| Crystal | Space group | Method | Static refractive index n(0) | High-frequency dielectric constant | 589 nm refractive index | Birefringence in the long-wavelength limit | 589 nm birefringence | Direct absorption onset at α = 1 μm⁻¹ [eV] |
|---|---|---|---|---|---|---|---|---|
| TlCaBiI6 | No. 149 | r2SCAN shifted to the HSE06 gap+SOC | 2.37 | 5.60 | 2.88 | 0.005 | 0.072 | 2.14 |
| AlSn4Sb5 | No. 160 | r2SCAN+rVV10 shifted to the HSE06 gap | 3.61 | 13.0 | 3.96 | 0.119 | 0.232 | 1.17 |